Calculated properties

According to DFT-PBEsol, Fr2Se3 (space group Cmc21) has a mh* (harmonic average over directions) of 1.811 mₑ, a Hill shear modulus of 6.34 GPa, a Young's modulus (Voigt–Reuss–Hill average) of 16.04 GPa, a νH of 0.265 and a longitudinal sound velocity vl (polycrystalline) of 1.812 km s⁻¹.